Calculated properties

Task: estimate the PBEsol+D3 result for MgSnO3 (magnesium metastannate) (P2_1/m, no. 11) (+1.5% biaxial strain in the (001) plane).
Answer: theoretical smallest direct gap 1.697 eV

Task: estimate the DFT-PBEsol result for Zr4Rh4Bi3Sb (P-43m, no. 215).
Answer: E_form -0.81 eV per atom

Task: estimate the MACE-MPA-0 (machine-learned potential) result for Ca2AuAs (Fm-3m, no. 225).
Answer: E_form -0.97 eV per atom

Q: What does DFT (r2SCAN) give for CaHgZn2Te4 (I-4, no. 82)?
A: The mass density is 5.418 g/cm3, the mean distance to the closest neighbouring atom is 2.731 angstrom, the a is 6.566 angstrom, the length of lattice vector c is 12.54 angstrom and the avg. NN distance at the Ca site (4 neighbors) is 3.032 angstrom.

Task: estimate the r2SCAN+rVV10 result for Al5N2P2As (R3m) (-3% uniaxial strain along [1-100]).
Answer: mean density of states in a window of roughly ±0.2 eV centred on E_F 0.040 states/eV per atom, energy difference ΔE with respect to the unstrained lattice 6.431 meV per atom and applied uniaxial stress (σ > 0 for tension) -4.191 GPa

Task: estimate the DFT-PBEsol result for InGa2Ge (R-3m).
Answer: E_form 0.11 eV per atom

Q: What does DFT (r2SCAN) give for Ga3Al2Bi3Sb2 (C2, no. 5) (remark: without LO-TO splitting)?
A: The highest optical phonon frequency at Γ is 296 cm^-1.

Task: estimate the SCAN+rVV10 result for Si5Ge3Sn2 (R3m, no. 160).
Answer: mean density of states in a window of roughly ±0.2 eV centred on E_F 0.061 states/eV per atom

Task: estimate the DFT-PBEsol result for RbSnS2F (P2_1/m, no. 11) (remark: without LO-TO splitting).
Answer: highest optical phonon frequency at Γ 415 cm^-1

Task: estimate the DFT-PBEsol result for Lu3NbN4 (Cmmm).
Answer: θ_D from elastic constants 545.3 K

Q: What does SevenNet-l3i5 (machine-learned potential) give for K2HfTeO6 (Fm-3m, no. 225) (+1.2% uniaxial strain along [001])?
A: The energy difference ΔE with respect to the unstrained lattice is 1.769 meV per atom and the applied uniaxial stress (σ > 0 for tension) is 3.499 GPa.

Task: estimate the HISS result for ZrSc2Fe3Pt6 (C2/m, no. 12).
Answer: theoretical band gap 0.00 eV